First-principles data

HSE06 on r2SCAN geometries gives an In atom (bonded to 5 O; 3.96 Å from the defect) at an O vacancy (charge +2; the missing O was bonded to 1 Ga and 2 Zn; nearest metals Zn at 2.2 Å, Ga at 2.3 Å, Zn at 2.5 Å, Zn at 3.1 Å and Ga at 3.7 Å) in amorphous InGaZnO4 of low density (5.53 g/cm³) (remark: such values missed their lab check, which had only other elements; a learned potential made the glass) a quadrupole coupling C_Q of ¹¹⁵In of -272 MHz.